First-principles data

PbO2 in Pnma, S substituting for O (4-fold site), 6.25% S
functional: PBEsol
remark: doubtful: the average over energy may be far from the value at the Fermi level itself, and can even change the other way
electronic DOS in a window of about ±0.4 eV centered on the Fermi energy: 0.270 states/eV per atom

stannic sulfide (SnS2) in I-42d, #122
functional: GLLB-SC
calculated bandgap: 3.76 eV
expt.: SnS2 (P-3m1): band gap 2.22 eV (single crystal, n-type, grown by chlorine vapor transport)